DFT results

When C14H12N2O4 (P-1, #2) is calculated with TASK (remark: doubtful), the hole mass (harmonic mean over directions) is 6.732 m_e. We ran r2SCAN on LaAlF6 (Fm-3m, #225) (+2% uniaxial deformation along [110], cell otherwise fixed) (remark: doubtful) and found that its hole mass (harmonic mean over directions) is 5.764 m_e. When InGa2Sc3N6 (Amm2, #38) ((001) biaxial strain, ε = -2%) is calculated with PBEsol, the hole mass (harmonic mean over directions) is 0.201 m_e, the energy relative to the unstrained cell is 7.333 meV/atom and the mean in-plane stress, positive in tension is -4.593 GPa. We ran rVV10 on α-O (C2/m) (-4.5% biaxial strain in the (100) plane, other dimensions held) (remark: doubtful: the cells may differ in a second way, such as a distortion that only some of them made, so their differences needn't come from the stated change) and found that its hole mass (harmonic mean over directions) is 3.307 m_e, its energy relative to the unstrained cell is 6.605 meV/atom and its mean in-plane stress, positive in tension is -0.865 GPa. When ZnGeIn2O5 (P3m1, #156) is calculated with TASK (remark: doubtful), the hole mass (harmonic mean over directions) is 1.780 m_e. When Cd4SnSiO8 (P2/m) is calculated with r2SCAN (remark: doubtful), the hole mass (harmonic mean over directions) is 5.469 m_e. We ran r2SCAN+rVV10 on ordered W0.25Mo0.75S0.5Te1.5 (Imm2, #44) (+1.5% biaxial (010) strain at constant perpendicular cell length) and found that its hole mass (harmonic mean over directions) is 1.208 m_e, its energy relative to the unstrained cell is 5.708 meV/atom and its mean in-plane stress, positive in tension is 2.582 GPa. When AuAlSe2 (R-3m, #166) is calculated with HSE06 (remark: doubtful), the hole mass (harmonic mean over directions) is 0.479 m_e. When Sn3Cd2S5 (R3m, #160) is calculated with vdW-DF-C09, the hole mass (harmonic mean over directions) is 0.608 m_e. We ran r2SCAN on MgZnSe2 (Aem2) and found that its hole mass (harmonic mean over directions) is 0.418 m_e and its energy relative to the I-42d order is -0.041 meV/atom. When SrAgAuSiTe3Se (P1) is calculated with PBEsol, the hole mass (harmonic mean over directions) is 0.316 m_e. We ran r2SCAN on CaMg5As4 (P-3m1, #164) (+2% biaxial (0001) strain at constant perpendicular cell length) and found that its hole mass (harmonic mean over directions) is 0.256 m_e, its energy relative to the unstrained cell is 8.062 meV/atom and its mean in-plane stress, positive in tension is 2.820 GPa. When FeGaI6 (Cm) is calculated with mTASK (remark: doubtful), the hole mass (harmonic mean over directions) is 1.764 m_e. We ran r2SCAN+D3(BJ) on monoclinic tetrathiafulvalene (C6H4S4) (1 GPa) and found that its hole mass (harmonic mean over directions) is 1.810 m_e. We ran rev-vdW-DF2 on Bi2OS2 (P4/nmm) (-0.75% biaxial strain in the (001) plane) and found that its hole mass (harmonic mean over directions) is 0.201 m_e, its energy relative to the unstrained cell is 1.515 meV/atom and its mean in-plane stress, positive in tension is -1.357 GPa. When PbSnZnSe3 (P3m1) is calculated with TASK, the hole mass (harmonic mean over directions) is 0.646 m_e. When MgSb2O6 (P-421m, #113) is calculated with r2SCAN (remark: doubtful), the hole mass (harmonic mean over directions) is 5.817 m_e. We ran vdW-DF-cx on C10H8BrN3O2 (P21/m, #11) (+2% biaxial (001) strain at constant perpendicular cell length) (remark: doubtful: the k-points may have missed a band edge, or a crossing of bands) and found that its hole mass (harmonic mean over directions) is 6.401 m_e. We ran PBEsol on monoclinic HfO2 ((001) biaxial strain, ε = -0.75%) (remark: doubtful) and found that its hole mass (harmonic mean over directions) is 2.777 m_e. When α-TeO2 (P41212, #92) is calculated with r2SCAN (remark: doubtful: two programs disagree under PBEsol), the hole mass (harmonic mean over directions) is 2.353 m_e. We ran r2SCAN+D3(BJ)+SOC on Zn2Si2P3Bi (C2, #5) and found that its hole mass (harmonic mean over directions) is 0.215 m_e. We ran HSE06 on MgGe2Sn2O5 (Cm, #8) (remark: doubtful: the cell's symmetry or starting geometry may have kept it from a lower structure) and found that its hole mass (harmonic mean over directions) is 1.413 m_e. When hexagonal SrNiO3 (P63/mmc, #194) is calculated with r2SCAN (remark: doubtful), the hole mass (harmonic mean over directions) is 3.721 m_e. We ran LDA on In4SnSe4 (Pa-3, #205) and found that its hole mass (harmonic mean over directions) is 0.287 m_e.